ordered In₀.₅Al₀.₅P₀.₅Sb₀.₅ (P222₁); PET-OMAD-S (machine-learned potential); G_H: 26.40 GPa; E_VRH: 68.66 GPa; Poisson's ratio (Voigt–Reuss–Hill average): 0.300; Vickers hardness (empirical model): 3.987 GPa; longitudinal wave velocity of the polycrystalline aggregate: 4.512 km/s; polycrystalline transverse sound velocity: 2.410 km/s
In₂TeMoO₈ (Cmmm); MACE-MPA-0 (machine-learned potential); G_H: 70.93 GPa; E_VRH: 185.0 GPa; Poisson's ratio (Voigt–Reuss–Hill average): 0.304; longitudinal wave velocity of the polycrystalline aggregate: 6.355 km/s; polycrystalline transverse sound velocity: 3.370 km/s; θ_D from elastic constants: 478.4 K
ordered Ta₁.₅Nb₀.₅TiC₃ (P3m1); PET-OMAD-S (machine-learned potential); G_H: 158.9 GPa; E_VRH: 399.1 GPa; C11: 474.6 GPa; C12: 152.0 GPa; C13: 189.2 GPa; C33: 436.3 GPa
Nb₅Mo (P4/mmm); PET-OMat-S (machine-learned potential); G_H: 15.86 GPa; E_VRH: 46.22 GPa; C11: 256.0 GPa; C12: 147.5 GPa; C13: 144.1 GPa; C33: 246.7 GPa
Ga₇P₄Sb₃ (R3m); GGA-PBEsol; G_H: 36.94 GPa; E_VRH: 93.26 GPa; C11: 116.7 GPa; C12: 43.94 GPa; C13: 32.45 GPa; C33: 138.3 GPa
Li₂CuVS₃Se (Cm); HSEsol; G_H: 8.91 GPa; E_VRH: 22.93 GPa; ω_max(Γ) of the simulation cell: 517.8 1/cm; mixing enthalpy with respect to R3m Cu₃VS₃Se and R3m Li₃VS₃Se: -2.907 meV atom⁻¹; Poisson's ratio (Voigt–Reuss–Hill average): 0.286; longitudinal wave velocity of the polycrystalline aggregate: 3.354 km/s
Rb₄BeAs₂ (R3̄m); SevenNet-l3i5 (machine-learned potential); G_H: 4.74 GPa; E_VRH: 12.68 GPa; C11: 21.98 GPa; C12: 11.40 GPa; C13: 5.60 GPa; C33: 27.59 GPa
ordered Ga₀.₂₅Al₀.₇₅As₀.₂₅Sb₀.₇₅ (P3m1); PET-OMAD-S (machine-learned potential); G_H: 28.57 GPa; E_VRH: 72.62 GPa; C11: 91.22 GPa; C12: 36.49 GPa; C13: 26.93 GPa; C33: 113.1 GPa
MgCd2S3 (I-4m2); PET-OMAD-S (machine-learned potential); G_H: 16.86 GPa; E_VRH: 46.15 GPa; C11: 87.08 GPa; C12: 37.39 GPa; C13: 51.92 GPa; C33: 69.38 GPa
Al₃PAs₂ (P3m1); GFN1-xTB (tight binding); G_H: 31.06 GPa; E_VRH: 80.92 GPa; C11: 117.8 GPa; C12: 47.94 GPa; C13: 39.49 GPa; C33: 126.0 GPa
Ti2WPd (P4/mmm); EAM (force field); G_H: 60.01 GPa; E_VRH: 162.6 GPa; C11: 247.5 GPa; C12: 156.4 GPa; C13: 171.3 GPa; C33: 199.6 GPa
Ti₂WCu (P4/mmm); PET-OMat-S (machine-learned potential); G_H: 44.77 GPa; E_VRH: 121.6 GPa; C11: 202.8 GPa; C12: 142.4 GPa; C13: 101.4 GPa; C33: 195.9 GPa
MgTaCu₄ (F4̄3m); SevenNet-l3i5 (machine-learned potential); G_H: 51.18 GPa; E_VRH: 136.1 GPa; C11: 182.6 GPa; C12: 108.3 GPa; C44: 63.46 GPa; Poisson's ratio (Voigt–Reuss–Hill average): 0.330
Fr₂Rb₂CuAg₃Te₄ (Cm); PET-MAD-S 1.6 (machine-learned potential); G_H: 12.53 GPa; E_VRH: 32.17 GPa; ω_max(Γ) of the simulation cell: 155.7 1/cm; mixing enthalpy with respect to P3̄m1 FrRbAg₂Te₂ and P3̄m1 FrRbCu₂Te₂: 10.03 meV atom⁻¹; Poisson's ratio (Voigt–Reuss–Hill average): 0.283; longitudinal wave velocity of the polycrystalline aggregate: 2.671 km/s
BaRuRhP₂ (I4̄m2); MACE-MPA-0 (machine-learned potential); G_H: 46.53 GPa; E_VRH: 116.4 GPa; C11: 189.8 GPa; C12: 70.36 GPa; C13: 45.12 GPa; C33: 78.47 GPa
Nb₃Mo₅ (Cmmm); PET-MAD-S 1.6 (machine-learned potential); G_H: 69.00 GPa; E_VRH: 180.3 GPa; Poisson's ratio (Voigt–Reuss–Hill average): 0.306; longitudinal wave velocity of the polycrystalline aggregate: 5.094 km/s; polycrystalline transverse sound velocity: 2.692 km/s; θ_D from elastic constants: 351.7 K